Simulation summary

Calculations on KGaO2 (P-3m1) with r2SCAN meta-GGA yield a mass density of 4.784 g/cm3, a mean nearest-neighbour (NN) spacing of 2.199 Å, a length of lattice vector a of 3.031 Å, a c-axis lattice parameter of 6.144 Å and an avg. NN distance at the Ga site (6 neighbors) of 2.041 Å. As measured, KGaO2 (Pbca) has a density of 3.78 g/cm³. Calculations on P2S3 (Pnma) with rVV10 yield a mass density of 2.483 g/cm3, a mean nearest-neighbour (NN) spacing of 2.176 Å, a length of lattice vector a of 11.04 Å, a lattice parameter b of 3.416 Å, a c-axis lattice parameter of 11.22 Å and a mean first-shell distance ⟨R⟩ for the P site of 2.360 Å. With HSE06 hybrid DFT, we obtain for InVO4 (F-43m) a mass density of 2.446 g/cm3, a mean nearest-neighbour (NN) spacing of 1.741 Å, a length of lattice vector a of 8.545 Å and an avg. NN distance at the V site (4 neighbors) of 1.686 Å. Measurements on InVO4 (phase not stated) find a density of 4.61 g/cm³ (crystalline phase). Calculations on BiGa2Al3As6 (P3m1) with r2SCAN meta-GGA yield a mass density of 4.918 g/cm3, a mean nearest-neighbour (NN) spacing of 2.488 Å, a length of lattice vector a of 4.037 Å, a c-axis lattice parameter of 21.02 Å and an avg. NN distance at the Bi site (4 neighbors) of 2.856 Å. With HSE06 hybrid DFT, we obtain for ZnHgSnGeP4 (I-4) a mass density of 5.350 g/cm3, a mean nearest-neighbour (NN) spacing of 2.393 Å, a length of lattice vector a of 5.695 Å, a c-axis lattice parameter of 11.13 Å, a mean nearest-neighbour (NN) distance of mercury for a coordination number of 4 of 2.552 Å and a mean nearest-neighbour (NN) distance of zinc for a coordination number of 4 of 2.396 Å. With DFT (PBEsol), we obtain for WTiPd4 (P4/mmm) a mass density of 12.33 g/cm3, a mean nearest-neighbour (NN) spacing of 2.703 Å, a length of lattice vector a of 2.772 Å, a c-axis lattice parameter of 11.52 Å and an avg. NN distance at the Ti site (12 neighbors) of 2.713 Å. Calculations on Ga5AlN2Sb4 (P3m1) with r2SCAN meta-GGA yield a mass density of 5.380 g/cm3, a mean nearest-neighbour (NN) spacing of 2.325 Å, a length of lattice vector a of 4.015 Å, a c-axis lattice parameter of 19.69 Å and an avg. NN distance at the Sb site (4 neighbors) of 2.583 Å. With r2SCAN meta-GGA, we obtain for TiV3Mo2Ru2N4 (C2) a mass density of 8.030 g/cm3, a mean nearest-neighbour (NN) spacing of 2.007 Å, a length of lattice vector a of 5.832 Å, a lattice parameter b of 7.905 Å, a c-axis lattice parameter of 5.838 Å and a β (conventional cell) of 90.27 deg. Calculations on Sr3PbS4 (Pm-3m) with DFT (PBEsol) yield a mass density of 4.704 g/cm3, a mean nearest-neighbour (NN) spacing of 2.978 Å, a length of lattice vector a of 5.955 Å, a mean nearest-neighbour (NN) distance of lead for a coordination number of 6 of 2.978 Å and a mean nearest-neighbour (NN) distance of strontium for a coordination number of 6 of 2.978 Å. Calculations on Ti6Mn4FeRu (I4/mmm) with DFT (PBEsol) yield a mass density of 7.095 g/cm3, a mean nearest-neighbour (NN) spacing of 2.552 Å, a length of lattice vector a of 4.183 Å, a c-axis lattice parameter of 17.76 Å, a mean nearest-neighbour (NN) distance of iron for a coordination number of 8 of 2.582 Å and a mean nearest-neighbour (NN) distance of ruthenium for a coordination number of 8 of 2.582 Å. With r2SCAN meta-GGA, we obtain for Y4Zr2CN5 (C2/m) a mass density of 6.162 g/cm3, a mean nearest-neighbour (NN) spacing of 2.347 Å, a length of lattice vector a of 17.80 Å, a lattice parameter b of 3.390 Å, a c-axis lattice parameter of 5.866 Å and a β (conventional cell) of 109.2 deg. With r2SCAN meta-GGA, we obtain for Ta3C2Si (P63/mmc) a mass density of 12.88 g/cm3, a mean nearest-neighbour (NN) spacing of 2.280 Å, a length of lattice vector a of 3.162 Å, a c-axis lattice parameter of 17.73 Å and a mean first-shell distance ⟨R⟩ for the Ta site of 2.218 Å. With r2SCAN meta-GGA, we obtain for CuAu (P6/mmm) a mass density of 13.18 g/cm3, a mean nearest-neighbour (NN) spacing of 2.582 Å, a length of lattice vector a of 5.119 Å, a c-axis lattice parameter of 4.340 Å and a mean first-shell distance ⟨R⟩ for the Au site of 2.692 Å. As measured, CuAu (tetra-auricupride, P4/mmm) has a density of 15.03 g/cm³. With r2SCAN meta-GGA, we obtain for PtCuAl2 (P-6m2) a mass density of 9.090 g/cm3, a mean nearest-neighbour (NN) spacing of 2.580 Å, a length of lattice vector a of 2.880 Å, a c-axis lattice parameter of 7.948 Å and an avg. NN distance at the Pt site (12 neighbors) of 2.747 Å. Calculations on Ba2LuAsO6 (Fm-3m) with r2SCAN meta-GGA yield a mass density of 7.660 g/cm3, a mean nearest-neighbour (NN) spacing of 2.102 Å, a length of lattice vector a of 8.134 Å and an avg. NN distance at the As site (6 neighbors) of 1.865 Å. With r2SCAN meta-GGA, we obtain for SnCuGe (F-43m) a mass density of 7.222 g/cm3, a mean nearest-neighbour (NN) spacing of 2.670 Å, a length of lattice vector a of 6.166 Å and an avg. NN distance at the Cu site (8 neighbors) of 2.670 Å.